DFT results

* AuAlS2 (space group I4/mcm), on the lattice of InAlS2: PET-OMat-S (machine-learned potential) minimum optical phonon frequency ω_min at the Γ point (imaginary modes negative) -131.5 1/cm
* Ag2Ga2STe3 (space group P3m1): r2SCAN+D3(BJ) minimum optical phonon frequency ω_min at the Γ point (imaginary modes negative) -48.61 1/cm
* C8Si5Ti3 (space group P3m1): r²SCAN minimum optical phonon frequency ω_min at the Γ point (imaginary modes negative) 56.10 1/cm, mean phonon thermal conductivity κph at a temperature of 300 K 96.89 W/mK, 300 K lattice thermal conductivity (LTC) transverse to the c axis 128.0 W/mK, orientation-averaged phonon thermal conductivity at 300 K for isotopically pure material 107.4 W/mK
* NiAs-type IrSn: optB86b-vdW minimum optical phonon frequency ω_min at the Γ point (imaginary modes negative) 100.5 1/cm
* TiVW (space group I4mm): HSE06 minimum optical phonon frequency ω_min at the Γ point (imaginary modes negative) 170.9 1/cm
* VMnAl2 (space group F-43m), -3% uniaxial strain along [110]: PBEsol minimum optical phonon frequency ω_min at the Γ point (imaginary modes negative) 205.6 1/cm
* SnZrCl6 (space group R-3): r²SCAN minimum optical phonon frequency ω_min at the Γ point (imaginary modes negative) 39.54 1/cm
* Ge2SnTe2Ti (space group P4mm), +2.4% uniaxial strain along [001]: LDA minimum optical phonon frequency ω_min at the Γ point (imaginary modes negative) 29.98 1/cm
* Al2Pd (space group Fm-3m), +2.4% biaxial strain in the (001) plane: optPBE-vdW minimum optical phonon frequency ω_min at the Γ point (imaginary modes negative) 215.9 1/cm
* AuH5Rb2 (space group I4mm), +1.2% biaxial strain in the (001) plane: HISS+SOC minimum optical phonon frequency ω_min at the Γ point (imaginary modes negative) 61.46 1/cm
* AuSiTiZn (space group Pmmm): HSE06 minimum optical phonon frequency ω_min at the Γ point (imaginary modes negative) 78.26 1/cm
* Ta7Pt (space group I4/mmm), -1% uniaxial strain along [100]: r²SCAN minimum optical phonon frequency ω_min at the Γ point (imaginary modes negative) 100.5 1/cm
* Cu2Sc3Zr (space group P4/mmm), -2.4% biaxial strain in the (001) plane: r²SCAN minimum optical phonon frequency ω_min at the Γ point (imaginary modes negative) 93.34 1/cm
* ruthenium monoboride (space group P-6m2): CHGNet 0.3.0 (machine-learned potential) minimum optical phonon frequency ω_min at the Γ point (imaginary modes negative) 248.7 1/cm
* Li2ClBr (space group P-4m2), at 0.5 GPa: PBEsol minimum optical phonon frequency ω_min at the Γ point (imaginary modes negative) 81.22 1/cm, mean electronic dielectric constant ε∞ 2.727, static refractive index n(0) averaged over directions 1.651, signed birefringence (nε − nω) -0.002
* Ir2ZnZr (space group P4/mmm), -0.75% biaxial strain in the (110) plane: r²SCAN minimum optical phonon frequency ω_min at the Γ point (imaginary modes negative) 125.6 1/cm
* Ag2In4Zr (space group P4/mmm): PET-MAD-S 1.6 (machine-learned potential) minimum optical phonon frequency ω_min at the Γ point (imaginary modes negative) 55.43 1/cm
* Pt3Si2Zr (space group P6/mmm), on the lattice of ZrCo3Si2: HISS minimum optical phonon frequency ω_min at the Γ point (imaginary modes negative) -79.73 1/cm
* AsGa2In3Sb4 (space group R3m), -1.5% uniaxial strain along [0001]: r²SCAN minimum optical phonon frequency ω_min at the Γ point (imaginary modes negative) 27.48 1/cm
* FeNiTi4 (space group P4/mmm): PET-OMat-S (machine-learned potential) minimum optical phonon frequency ω_min at the Γ point (imaginary modes negative) 100.1 1/cm
* Hf2N2Se (space group Immm): MACE-MPA-0+D3(BJ) (machine-learned potential) minimum optical phonon frequency ω_min at the Γ point (imaginary modes negative) 20.77 1/cm
* AgGa2Pt2 (space group P-3m1), on the lattice of Pt2ZnGa2: PBEsol minimum optical phonon frequency ω_min at the Γ point (imaginary modes negative) 84.42 1/cm
* L12 Pt3Ni (space group Pm-3m), +6.75% shear strain between [110] and [001]: MEAM (force field) minimum optical phonon frequency ω_min at the Γ point (imaginary modes negative) 117.8 1/cm
* HfTiAu (space group P4/nmm): PBEsol minimum optical phonon frequency ω_min at the Γ point (imaginary modes negative) 64.29 1/cm